Simulation summary

According to BEEF-vdW on rev-vdW-DF2 geometries, an ordered monolayer of the thiol C12H26S (R-SH → RS* + H*, R = dodecyl, H* on a surface anion) on clean RuO$_{2}$(110) surface (Γ = 5.1 molecules nm⁻², 2/cell) (remark: not checked against measurements; r2SCAN+rVV10's magnetism here may be an artefact; a packing that reacted further is lower, so the layer may not last; without spin, though the layer may be magnetic) has a monolayer formation energy per molecule from the uncoated substrate and the vapor (negative values favorable) of -2.17 eV.

According to RPBE ΔSCF on r²SCAN+rVV10 geometries, a surface Mo atom (bonded to 10 Mo, and to O and C of the adsorbate; level with the adsorbate-free surface's top heavy atom; one of 4 alike) beside intact adsorbed dicobalt hexacarbonyl tert-butylacetylene on bare (110)-oriented molybdenum surface (θ = 0.65 nm⁻²) (remark: its lab check passed, but had no case like this; partly dissociated, with a bond stretched by over 18%) has a binding energy of the Mo 3d5/2 photoemission line (zero at the Fermi level, calibrated using one measured line) of 227.82 eV and a Mo 3d5/2 CLS relative to the substrate component of -0.07 eV.

According to HSE06 at r²SCAN's lattice, a substitutional F impurity at the Te site ($\mathrm{F_{Te}}$) in zinc-blende cadmium telluride [F$\bar{4}$3m] (charge -1, C2v symmetry, local vibrational mode: the highest of 2, an asymmetric Cd-F-Cd stretch) has a harmonic frequency calculated in the 64-atom host supercell with one k-point of 336 cm^-1.

According to HSE06 on r²SCAN geometries, an O atom (bonded to 3 In; to 4 In without the defect; 2.86 Å from the defect) at an O vacancy holding two H (charge 0; as two H on metals; the missing O was bonded to 4 In; nearest metals In at 2.1 Å, In at 2.2 Å, In at 2.4 Å, In at 2.9 Å and In at 3.9 Å) in amorphous In$_{2}$O$_{3}$ (a-In$_{2}$O$_{3}$) (remark: such values missed their lab check; a learned potential made the glass) has a ¹⁷O C_Q of -2.46 MHz.

At the DFT (r2SCAN) level, the 11 O atoms (those within 4 Å of the defect) at an O vacancy (charge +2; the missing O was bonded to 2 In, 1 Ga and 1 Zn; nearest metals Ga at 1.6 Å, Zn at 2.1 Å, In at 2.6 Å, In at 2.8 Å and Zn at 3.4 Å) in amorphous multicomponent oxide with In, Ga and Zn cations in a mole ratio of 2:1:2 (remark: not checked against measurements; a learned potential made the glass; without the cell's charged background, about 0.2 eV higher per unit of positive charge) shows an average initial-state O 1s BE shift vs. the same atoms in the defect-free cell of 0.19 eV.

At the HSE06-D3(BJ) on r²SCAN+rVV10 geometries level, one S atom on free-standing monolayer h-BN with a single B vacancy whose 3 rim atoms are replaced by O (remark: r2SCAN+rVV10 missed the one such barrier measured; bonds of the sheet break open; the atom probably desorbs more easily than it passes; partly strain, at r2SCAN+rVV10's lattice constant) shows a penetration barrier through the sheet from the landing site of 2.55 eV.

At the harmonic transition-state theory on r²SCAN+rVV10//rev-vdW-DF2 level, the reaction TaCp2N* → TaCpN* + (Cp)* on N-terminated ε-TaN(10-11) (remark: the same calculation in rev-vdW-DF2 missed its lab check on barriers) shows a log10(k$_{rev}$/s⁻¹) at 300 °C, per site at unit coverages of 3.5.

According to r²SCAN+rVV10, the etch step (*O)3SiF + FNO(g) → (*O)2SiF2 + *ONO (FNO breaking the Si-O back bond) on amorphous SiO2 with 4.1 F per nm² (at the Si that starts bonded to F at 1.56, O at 1.61, O at 1.62 and O at 1.64 Å, whose 1.64 Å bond breaks, 1.45 nm² cell) (remark: one edge is a state of the slab's back; one patch of a glass that a learned potential made; one site of one small amorphous model; the surface is metastable, as it has a lower form) has a highest occupied orbital energy of the initial slab on the absolute vacuum scale of -8.84 eV and a position of the slab's lowest empty level prior to reaction, with the vacuum level set to zero of -2.35 eV.

At the DD-PBE0 level, self-trapped holes (a peroxide at charge +2) in amorphous Ga-Zn oxide (Ga:Zn = 1:2) (mean value for sites at the upper valence band edge, Fermi level at E$_{c}$, measured from the defect-free film) (remark: a learned potential made the glass; not checked against measurements, and a related check on crystals missed) shows a formation energy of the defect in the +2 charge state of 5.36 eV.

According to rev-vdW-DF2, Zn(C$_{2}$H$_{5}$)$_{2}$ adsorbed on Rh(111) precovered with 1.3 hfac per nm² (1.57 nm² cell, hfac: hexafluoroacetylacetonate) (remark: an adsorbed state may be short-lived; it may split as it lands) has a d$_{min}$(C–Rh), adsorbate C to surface Rh of 2.51 Å, a d$_{min}$(H–Rh), adsorbate H to surface Rh of 1.93 Å, a maximum Zn-C bond length within the adsorbate of 2.01 Å, a C-H bond length of the adsorbed species of 1.15 Å and a longest C–C bond in the adsorbed species of 1.53 Å.

At the rev-vdW-DF2 level, surface AlH(CH$_{3}$)$_{2}$ splitting into AlH(CH$_{3}$) and CH$_{3}$, all adsorbed, on Al/Ni-terminated NiAl(110) precovered with 2.4 C5H5 (Cp) per nm² (simulation cell of 1.64 nm² in the surface plane) (remark: this method missed its lab check on clean surfaces' barriers; the search may have missed a lower arrangement of the layer) shows an E$_{TS}$ − E(separately adsorbed products) of 0.29 eV.

According to optB88-vdW//rev-vdW-DF2, the CH$_{3}$ adsorbate on a tetragonal MoSi$_{2}$(112) slab with Si termination and a pre-existing Mo adlayer of 19.4 atoms nm⁻² (simulation cell of 1.24 nm² in the surface plane) (remark: the same calculation in rev-vdW-DF2 missed its lab check on clean surfaces; the surface itself rearranges; the layer rearranges into a lower form than its reference) has a binding energy to the surface (negative if bound) of -3.00 eV and an E$_{ads}$ − E$_{ads}$(clean surface), positive if weaker of -0.18 eV.

At the DD-PBE0 on r²SCAN geometries level, an excess Ir atom in borophosphosilicate glass with B/Si = 3/14 and P/Si = 2/14 (charge state 0, averaged over the lowest-energy site in each cell) (remark: not checked against measurements; the glass is a bond-switching model) shows a formation energy with μ_Ir set to the energy of an isolated Ir atom of -1.98 eV.

At the DFT (PBEsol) level, the band of the symmetric C-H stretch of CH2 bonded to C and Ir (mixed with the antisymmetric C-H stretch of CH3 bonded to C; one mode per cell) at the reacting site before the step ZnEt* → Zn* + Et* (earlier: ZnEt2 dissociates at its bond to Et) on Ir(111) with no preadsorbed species (lateral cell size 1.0 nm²) (remark: such values missed their lab check in r2SCAN+rVV10) shows a vibrational frequency in the harmonic approximation of 2936 cm^-1.

At the r²SCAN with a full core hole level, an O atom (neighbours Ga at 1.87 Å (which has 4 O), In at 2.18 Å (5 O), In at 2.26 Å (3 O), In at 2.34 Å (6 O); 2.45 Å from the defect) at an O vacancy (charge 0; the missing O was bonded to 2 In and 1 Ga; nearest metals In at 1.4 Å, Ga at 1.8 Å, In at 2.9 Å, In at 3.3 Å and Zn at 3.5 Å) in amorphous In-Ga-Zn oxide (In:Ga:Zn = 3:1:1) (1 eV broadening, energy scale calibrated to ZnO's measured peak) (remark: such values missed their lab check; a learned potential made the glass; includes a lasting rearrangement of the glass) shows a position of the 5th of 5 absorption peaks at the O K edge of 546.5 eV.

At the DFT (r2SCAN) level, an O atom (bonded to 2 In and 2 Zn; 3.14 Å from the defect) at an O vacancy holding one H (charge +1; as H on metal; the missing O was bonded to 2 In and 2 Zn; nearest metals Zn at 1.9 Å, Zn at 2.0 Å, In at 2.2 Å, In at 2.4 Å and Ga at 3.3 Å) in amorphous In-Ga-Zn oxide (In:Ga:Zn = 5:1:3) (remark: such values missed their lab check; a learned potential made the glass) shows a ¹⁷O C_Q of 2.43 MHz and a quadrupolar asymmetry of 0.56.

According to DFT (PBEsol), W diffusion along the [1$\bar{1}$00] symmetric tilt boundary with a (11$\bar{2}$1) boundary plane in hcp Ru (remark: the same calculation in r2SCAN missed its lab check) has a segregation energy referenced to the solute's lowest-energy site in bulk Ru (negative values favor segregation) of -0.17 eV.

At the DFT (r2SCAN) level, a free-standing (111) slab, 0.64 nm thick, of tantalum monocarbide [Fm$\bar{3}$m] (5 atomic planes, both outermost planes Ta, [10$\bar{1}$] transport at 300 K, from projections onto atom-centered spheres) shows a layer-resolved ballistic conductance fraction (layer 1 from the top, Ta plane) of 36.5 %, a layer-resolved ballistic conductance fraction (layer 2 from the top, C plane) of 3.6 % and a layer-resolved ballistic conductance fraction (layer 3 from the top, Ta plane) of 19.8 %.

At the DFT (r2SCAN) level, the 11 O atoms (those within 4 Å of the defect) at interstitial H (charge -1; as H on metal; nearest metals Zn at 1.7 Å, In at 1.8 Å, Ga at 2.8 Å, Ga at 2.9 Å and Ga at 3.4 Å) in amorphous multicomponent oxide with In, Ga and Zn cations in a mole ratio of 1:4:1 (remark: not checked against measurements; a learned potential made the glass; usually not the lowest form at this charge; without the cell's charged background, about 0.2 eV higher per unit of positive charge) shows an average initial-state O 1s BE shift vs. the same atoms in the defect-free cell of -0.17 eV.

According to PBEsol on r²SCAN+rVV10 geometries, a polar Pca2_1 HfO$_{2}$(001) slab between the (110) faces of two molybdenum electrodes shorted together (8 cation planes thick, bcc Mo strained to fit the film, abrupt single-domain model, polarization counted from cubic fluorite, with 1/2 O added and 1/2 H added for each outermost cation at its top interface, polarized away from the top interface) (remark: the same calculation in HSE06 missed its lab check) has an n-type Schottky barrier with polarisation pointing away from the interface of 1.63 eV, an electron barrier height for polarization directed toward the interface of 2.07 eV, a Schottky barrier for holes Φ$_{Bp}$ (P away from the contact) of 2.76 eV and a hole barrier height for polarization directed toward the interface of 2.33 eV.

At the DFT (r2SCAN) level, an O atom (bonded to 1 In and 3 Zn; 2.97 Å from the defect) at interstitial H (charge -1; as H on metal; nearest metals Zn at 1.7 Å, In at 1.9 Å, In at 2.7 Å, In at 3.1 Å and In at 3.2 Å) in a-InZnO (In:Zn = 2:1) (remark: not checked against measurements; a learned potential made the glass; usually not the lowest form at this charge; without the cell's charged background, about 0.2 eV higher per unit of positive charge; with the core hole its sign may differ) shows an O 1s XPS binding energy shift (initial-state approximation) referenced to the mean of all O sites in the defect-free film of -0.05 eV and an initial-state chemical shift of the O 1s XPS binding energy from the same atom's defect-free value of -0.08 eV.

According to DFT (r2SCAN), an O atom (bonded to 1 In, 1 Ga and 1 Zn; 2.95 Å from the defect) at an O vacancy with one H 3.6 Å away (charge -1; as H on metal; the missing O was bonded to 4 Zn; the metals nearest to the vacant site are Zn at 1.6 Å, In at 1.6 Å, Zn at 1.9 Å, Zn at 3.3 Å and Zn at 3.5 Å) in amorphous multicomponent oxide with In, Ga and Zn cations in a mole ratio of 1:3:6 (remark: not checked against measurements; a learned potential made the glass; metals trap two of the electrons, and in HSE06 such forms are almost never as stable as charge +1; without the cell's charged background, about 0.2 eV higher per unit of positive charge; with the core hole its sign may differ) has an O 1s XPS binding energy shift (initial-state approximation) referenced to the mean of all O sites in the defect-free film of 0.10 eV and an initial-state chemical shift of the O 1s XPS binding energy from the same atom's defect-free value of 0.05 eV.

According to HISS, F on O's site in amorphous In-Ga oxide (In:Ga = 1:2) (at an O site originally bonded to Ga at 1.83 Å, In at 2.06 Å, In at 2.15 Å) (remark: a learned potential made the glass; not checked against measurements; one site in one model; it settled at another place or with other bonds; includes a lasting rearrangement of the glass) has a Fermi level, counted upwards from the conduction band minimum, at which the ion takes two electrons and parts into a neutral O vacancy and a distant ion (charge +1) of -0.23 eV.

At the HSE06 on r²SCAN geometries level, an O atom (bonded to 2 Ga and 1 Zn; 2.98 Å from the defect) at interstitial H (charge -1; as H on metal; nearest metals Zn at 1.8 Å, In at 2.0 Å, Zn at 2.6 Å, Ga at 2.8 Å and Ga at 2.9 Å) in amorphous multicomponent oxide with In, Ga and Zn cations in a mole ratio of 1:3:2 (remark: such values missed their lab check; a learned potential made the glass; usually not the lowest form at this charge) shows a ¹⁷O C_Q of 5.72 MHz.